Task: estimate the DFT-r2SCAN result for LiAc2HS3 (space group Immm).
Answer: electron effective mass along a 0.39 m₀, m$_{e}$*[010] 0.40 m₀ and effective mass of electrons along the crystallographic c axis 1.3 m₀

Task: estimate the DFT-r2SCAN result for rhombohedral Y$_{2}$RhZn$_{16}$ (space group No. 160).
Answer: imaginary part of the interband dielectric function at 3 eV 15 and imaginary part of the interband dielectric function at 5 eV 7.7

Task: estimate the r2SCAN+rVV10 result for orthorhombic RbAuSe$_{2}$ (space group No. 63).
Answer: computed smallest direct band-gap energy E$_{g}$,dir 1.16 eV and computed fundamental gap including spin–orbit effects 0.93 eV

Q: What does DFT-r2SCAN give for tetragonal CsRbPaO$_{4}$ (space group No. 107)?
A: The Pa–O nearest-neighbor distance is 2.01 Å, the Cs–O nearest-neighbor distance is 2.95 Å and the Rb–O nearest-neighbor distance is 3.07 Å.

Task: estimate the r2SCAN+rVV10 result for monoclinic C$_{10}$H$_{20}$ClNO$_{3}$ (space group No. 9).
Answer: V/N 8 Å³ per atom

Task: estimate the r2SCAN+rVV10 result for trigonal NaTlCeCl$_{6}$ (space group No. 163).
Answer: effective hole mass parallel to the ab plane 1.3 m₀ and hole effective mass along c 0.89 m₀

Q: What does r2SCAN+rVV10 give for rhombohedral NpI$_{2}$F (space group No. 160)?
A: The splitting between the top valence band and the next same-spin band is 0.00 eV.

Q: What does r2SCAN with spin–orbit coupling give for hexagonal YAlCO (space group No. 186)?
A: The VB spin splitting is 0.00 meV and the spin splitting of the conduction band is 0.00 meV.

Task: estimate the DFT-r2SCAN result for cubic ThAg$_{5}$ (space group No. 216).
Answer: DOS at E$_{F}$ with SOC 0.63 per eV per atom

Q: What does DFT-r2SCAN give for orthorhombic magnesium oxide (space group No. 72)?
A: The bulk elastic modulus is 128 GPa.
Experimentally, MgO (periclase, Fm-3m) has a bulk modulus of 162.2 GPa (adiabatic, ultrasonic).

Q: What does r2SCAN+rVV10 give for rhombohedral Ba$_{2}$AgP (space group No. 166)?
A: The formation energy per atom is -0.8 eV atom⁻¹.

Q: What does DFT-r2SCAN give for orthorhombic NaLiWS$_{4}$ (space group No. 63)?
A: The electronic band gap at the r2SCAN level without SOC is 1.80 eV.